Calculated properties

Calculations on the (110) surface of Nb3Ru4Al (space group P4/mmm) (6.5 Å film) with r2SCAN meta-GGA yield a density of states N(E) averaged over approximately EF ± 0.2 eV of 0.635 states/eV per atom. With HSE06 hybrid DFT, we obtain for the (100) face of AgMgSr (space group P4/nmm) (9.1 Å film) a density of states N(E) averaged over approximately EF ± 0.2 eV of 0.456 states/eV per atom.